Computed values

EuNi5 (P6/mmm, no. 191); v2-sregTM; density of states within about 0.2 eV of the Fermi energy 2.162 states/eV per atom; spin polarization near the Fermi level 41.88 %; largest on-site spin moment 6.245 Bohr magnetons
CCoPdY2 (P4/mmm, no. 123); GGA-PBEsol; density of states within about 0.2 eV of the Fermi energy 0.478 states/eV per atom